Simulation summary

NOP<sub>2</sub>Sr<sub>6</sub> (C2/m) by r2SCAN+rVV10 → L* (CIELAB colour) 49, a* value -1, yellowness (b*) -15, CIELAB chroma 15